First-principles data

Task: estimate the PBEsol on r2SCAN geometries result for Hf on Ru's site in amorphous Ru50Zr50 (mean over sites) (remark: not checked against measurements; a learned potential made the glass; some hops differ from the host atom's; sites were chosen for an easy hop of the host's atom).
Answer: defect-pair binding energy with a neighbouring V_Ru (positive: attractive, negative: repulsive) -0.35 eV

Task: estimate the PBEsol on r2SCAN geometries result for substitutional vanadium on an ruthenium site in a-Ru37Ta37N26 (arithmetic mean over sites) (remark: not checked against measurements; a learned potential made the glass; only 1 site gave a value; sites were chosen for an easy hop of the host's atom).
Answer: defect-pair binding energy with a neighbouring V_Ru (positive: attractive, negative: repulsive) 0.42 eV and difference in vacancy-mediated diffusion activation energy from Ru self-diffusion, taken as barrier difference less vacancy binding energy -1.14 eV

Task: estimate the DFT-r2SCAN result for amorphous Ru50Zr50 with one Ru atom replaced by Li (arithmetic mean over sites) (remark: not checked against measurements; a learned potential made the glass; sites were chosen for an easy hop of the host's atom).
Answer: defect-pair binding energy with a neighbouring V_Ru (positive: attractive, negative: repulsive) -0.12 eV